Calculated properties

compound & symmetry & system & functional & remark & result \\
\hline
Cd2ZnSe3 & Imm2 & - & r²SCAN+rVV10 and r²SCAN & - & C$_{11}$ 85.8 GPa; C$_{12}$ 34.5 GPa; C$_{13}$ 50.4 GPa; C$_{22}$ 90.1 GPa; C$_{23}$ 52.3 GPa; C$_{33}$ 73.8 GPa \\
MgGa$_2$SiN$_4$ & I$\bar{4}$2m & - & DFT (r2SCAN) & - & rms displacement of Ga along one axis at 0 K 3.5 pm; rms displacement of Ga along one axis at 300 K 5.7 pm \\
GeRuS & Pmn2$_1$ & temp. 600 K & DFT (r2SCAN) & - & a-axis lattice thermal conductivity of a single 100 nm grain 4.2 W/m-K; lattice contribution to the thermal conductivity along b within one grain of size 100 nm 5.1 W/m-K; c-axis κ$_{ph}$ within one 100 nm crystallite 5.7 W/m-K \\
Cu$_6$Zn$_3$As$_4$S$_{12}$ & R3 & - & DFT (r2SCAN) & signs depend on the cell's orientation & piezoelectric matrix element e$_{11}$ (stress-charge form) -0.03 C/m2; piezoelectric matrix element e$_{14}$ (stress-charge form) 0.00 C/m2; piezoelectric matrix element e$_{15}$ (stress-charge form) -0.05 C/m2; piezoelectric matrix element e$_{22}$ (stress-charge form) -0.06 C/m2; piezoelectric matrix element e$_{31}$ (stress-charge form) -0.12 C/m2; piezoelectric matrix element e$_{33}$ (stress-charge form) 0.00 C/m2 \\
CaAgGaF$_6$ & P$\bar{3}$1c & electrons & HSE06 with spin–orbit coupling & - & Seebeck coefficient α for a doping density of 1e+18/cm³ at 600 K -504 μV/K; Seebeck coefficient α for a doping density of 1e+19/cm³ at 600 K -307 μV/K; Seebeck coefficient α for a doping density of 1e+20/cm³ at 600 K -132 μV/K \\
Ba$_2$Ag(BO$_3$)$_2$ & C2/m & temp. 300 K & DFT (r2SCAN) & - & median phonon mean free path for heat conduction 18 nm; κ-weighted median phonon speed 2.2 km s⁻¹; κ-weighted median phonon relaxation time 7.7 ps \\
cobalt disulfide & Pa$\bar{3}$ & - & DFT (r2SCAN) & without LO-TO splitting & highest optical phonon frequency at Γ 428 cm^-1 \\
LiTaO$_2$ & P6$_3$/mmc & temp. 600 K & DFT (r2SCAN) & - & frequency ω at which the normalized cumulative κ$_L$ reaches 50% 156 cm^-1; frequency ω at which the normalized cumulative κ$_L$ reaches 90% 232 cm^-1 \\
Nd4Ni3O8 & I4/mmm & - & r²SCAN+U and PBEsol+U & - & vibrational frequency with the highest IR intensity 290 cm^-1; I$_{IR}$ of the strongest band 3412 km/mol; sum of IR intensities 11768 km/mol; highest polar longitudinal optical phonon frequency 611 cm^-1 \\
CaWON$_2$ & P1 & - & DFT (r2SCAN) & signs depend on the cell's orientation & electro-optic tensor element r$_{33}$ -42.0 pm/V; electro-optic tensor element r$_{13}$ -23.3 pm/V; electro-optic tensor element r$_{51}$ -17.1 pm/V; electro-optic tensor element r$_{23}$ -13.4 pm/V; electro-optic tensor element r$_{31}$ 10.6 pm/V; electro-optic tensor element r$_{12}$ -8.92 pm/V \\
K$_2$TiF$_5$ & Pnma & - & r²SCAN+U & without LO-TO splitting & highest optical phonon frequency at Γ 585 cm^-1 \\
CuInGeS$_4$ & I$\bar{4}$ & - & DFT (r2SCAN) & - & C$_{16}$ -1.5 GPa \\